{"formula": "gas-phase dissociative electron attachment e⁻ + SnH2Me → SnHMe⁻ + H", "xc": "PBE0-D3(BJ)//ωB97X-D3(BJ)", "remark": "not checked against measurements", "thermodynamic energy threshold E_thr at 0 K [eV]": 1.01}
{"formula": "MoSi2(10-11) surface reaction SiClI2* → SiClI* + I* (hexagonal crystal structure, Si-terminated slab)", "xc": "harmonic transition-state theory on rev-vdW-DF2", "remark": "this method missed its lab check on barriers; the surface itself rearranges", "base-10 logarithm of the forward reaction rate constant in s⁻¹ at 200 °C": 11.9, "base-10 logarithm of the forward reaction rate constant in s⁻¹ at 300 °C": 12.1, "base-10 logarithm of the forward reaction rate constant in s⁻¹ at 400 °C": 12.2, "log10 of the reverse reaction rate per site in s⁻¹ at unit coverages and 300 °C": 3.9}